Simulation summary

Within optB86b-vdW, Sr$_3$GaPO$_3$ (space group P6$_3$/mmc) (remark: doubtful: it includes the strain energy of another functional's geometry) is found to have an energy of formation of -2.05 eV per atom. Within MS2, Mg$_2$HfZn$_3$ (space group P4/mmm) (remark: doubtful: it includes the strain energy of another functional's geometry) is found to have an energy of formation of -0.12 eV per atom. Mg$_5$Ag$_3$ (space group Cmmm) was studied in TM (remark: doubtful: it includes the strain energy of another functional's geometry), where its energy of formation equals -0.12 eV per atom. NiRhAl2 (space group P4/mmm) was studied in GGA-PBEsol, where its energy of formation equals -0.84 eV per atom. Within MS0, ordered Ba$_{0.75}$Ca$_{0.25}$S (space group Cmmm) is found to have an energy of formation of -2.30 eV per atom. AlPdAu$_6$ (space group I4/mmm) was studied in LAK (remark: doubtful: it includes the strain energy of another functional's geometry), where its energy of formation equals -0.10 eV per atom. Within r²SCAN, Ra$_2$YMoO$_6$ (space group Fm$\bar{3}$m) is found to have an energy of formation of -3.00 eV per atom. ordered LaZn$_{1.5}$Hg$_{1.5}$Si (space group C2) was studied in GGA-PBEsol, where its energy of formation equals -0.44 eV per atom. Within GGA-PBEsol, Rb$_2$Na$_2$HgAs$_2$ (space group R$\bar{3}$m) is found to have an energy of formation of -0.35 eV per atom. Within AM05, YCu$_4$Zn$_2$ (space group I4/mmm) (remark: doubtful: it includes the strain energy of another functional's geometry) is found to have an energy of formation of -0.22 eV per atom. In experiments on CuGaSe2 (I-42d), the formation enthalpy is -316.6 kJ/mol. Within HSE, CuAu-ordered CuGaSe$_2$ is found to have an energy of formation of -0.62 eV per atom. TaVWRu (space group P4mm) was studied in HSE, where its energy of formation equals -0.35 eV per atom. As measured, VO2 (II) has a formation enthalpy of -721 kJ/mol (298 K). VO$_2$ (space group Fm$\bar{3}$m) was studied in RPA@r²SCAN, where its energy of formation equals -2.17 eV per atom. Within GGA-PBEsol, BeAg2SnS4 (space group I-4) is found to have an energy of formation of -0.46 eV per atom. Ba$_2$AuAs (space group R$\bar{3}$m) was studied in DFT-LDA (remark: doubtful: it includes the strain energy of another functional's geometry), where its energy of formation equals -0.82 eV per atom. Rh$_4$Ni (space group Immm) was studied in MACE-MPA-0 (machine-learned potential), where its energy of formation equals 0.02 eV per atom.